Computed values

We ran PBE0-D3(BJ) on gaseous SbCl3(C2H4) and found that its total dipole moment is 3.34 D, its highest occupied molecular orbital eigenvalue, ε<sub>HOMO</sub> is -8.14 eV, its theoretical HOMO/LUMO gap, ΔE<sub>H</sub>-L is 6.25 eV, its E<sub>ZPE</sub> is 146.4 kJ/mol, its standard molar entropy at 298 K is 444 J/(mol K) and its calculated harmonic wavenumber of the strongest IR absorption band is 352 cm^-1.
When MoO2Cl2 adsorbed on a full inhibitor layer of pyridine (bound by pyridine → pyridine*; 2.1 per nm²), less one molecule per cell, on amorphous SiO2 with 4.1 OH per nm² (1.45 nm² cell) is calculated with transition-state theory on rev-vdW-DF2//r2SCAN+rVV10 (remark: not checked against measurements; one patch of a glass that a learned potential made; the slab has a lower form; with estimated vibrations), the Arrhenius activation energy of molecular desorption at 400 °C is 0.83 eV, the log10 k<sub>des</sub> (k<sub>des</sub> in s⁻¹) for desorption of the intact molecule at 250 °C is 9.3, the log10 k<sub>des</sub> (k<sub>des</sub> in s⁻¹) for desorption of the intact molecule at 400 °C is 11.1 and the log10 k<sub>des</sub> (k<sub>des</sub> in s⁻¹) for desorption of the intact molecule at 550 °C is 12.2.
We ran transition-state theory on optB88-vdW//r2SCAN+rVV10 on RuO4 adsorbed on a full inhibitor layer of 2,2,6,6-tetramethyl-3,5-heptanedione (enol) (bound by Hthd → C11H19O2* + ½ H2; 1.9 per nm²), less one molecule per cell, on Ru (0001), bare (in-plane cell area 1.57 nm²) (remark: not checked against measurements; the adsorbed precursor has a lower state, perhaps behind a barrier; with estimated vibrations) and found that its Arrhenius activation energy of molecular desorption at 250 °C is 4.52 eV, its log10 k<sub>des</sub> (k<sub>des</sub> in s⁻¹) for desorption of the intact molecule at 150 °C is -36.1, its log10 k<sub>des</sub> (k<sub>des</sub> in s⁻¹) for desorption of the intact molecule at 250 °C is -25.8 and its log10 k<sub>des</sub> (k<sub>des</sub> in s⁻¹) for desorption of the intact molecule at 350 °C is -18.8.
When the initial uptake of HfCl4 after the inhibitor ethanol (100 Pa; a full layer wherever it stays) on pair of bare Mo(110) and, as its reference, amorphous SiO<sub>2</sub> with 4.1 OH/nm² (10 Pa precursor partial pressure) is calculated with transition-state theory on r2SCAN+rVV10 (no better than guessing on published processes) (remark: this method missed its lab check on sticking probabilities; first steps on ideal surfaces, not a film's selectivity; one patch of a glass that a learned potential made; the slab has a lower form; this approach missed its lab check on selectivity; uptake on Mo(110) is rough), the log10 of the ratio of the uptake rate on Mo(110) to that on SiO<sub>2</sub> at 150 °C is -10.6, the log10 of the ratio of the uptake rate on Mo(110) to that on SiO<sub>2</sub> at 250 °C is -9.4 and the log10 of the ratio of the uptake rate on Mo(110) to that on SiO<sub>2</sub> at 350 °C is -8.6.
We ran DFT-r2SCAN on Ru on Al's site in Al3Zr (space group I4/mmm) (the 4c Al site, D023 structure) (remark: not checked against measurements) and found that its defect formation energy relative to the lowest-energy Ru site at the Al-rich limit where a native defect becomes spontaneous is 1.74 eV, its defect formation energy relative to the lowest-energy Ru site at the Zr-rich limit where a native defect becomes spontaneous is 0.02 eV and its relative formation energy of Ru (most stable site = 0) at chemical potentials midway between the two limits is 0.02 eV.
We ran DFT-r2SCAN on Li substituting for W at the unstable stacking fault for 1/2[11-1] slip on (112) in W (tungsten) (space group Im-3m) (remark: not checked against measurements) and found that its ΔE<sub>seg</sub> (site adjacent to the fault plane, nearest position, negative = segregation favored) is -0.697 eV.
We ran scalar-relativistic r2SCAN on an isolated neutral Na–V atom pair (best candidate found for the electronic ground state) and found that its energy of the second-lowest electron configuration found relative to the lowest at r = 1.6 Å is 0.61 eV, its energy of the second-lowest electron configuration found relative to the lowest at r = 1.8 Å is 0.10 eV, its energy of the second-lowest electron configuration found relative to the lowest at r = 2 Å is 0.14 eV, its energy of the second-lowest electron configuration found relative to the lowest at r = 2.2 Å is 0.21 eV, its energy of the second-lowest electron configuration found relative to the lowest at r = 2.4 Å is 0.21 eV and its energy of the second-lowest electron configuration found relative to the lowest at r = 2.6 Å is 0.18 eV.
When Ba-doped polar orthorhombic Hf<sub>0.5</sub>Zr<sub>0.5</sub>O<sub>2</sub> (Pca2₁) with Ba on 3.12% of cation sites and charge-compensating vacancies on 1.56% of O sites ((001) thin film under +2% biaxial strain, one quasirandom Zr<sub>16</sub>Hf<sub>15</sub>BaO<sub>63</sub> supercell) is calculated with r2SCAN+rVV10, the average transverse effective charge Z*<sub>T</sub> of Ba is 2.83 e, the average transverse effective charge Z*<sub>T</sub> of Hf is 5.23 e, the average transverse effective charge Z*<sub>T</sub> of Zr is 5.29 e and the average transverse effective charge Z*<sub>T</sub> of O is -2.64 e.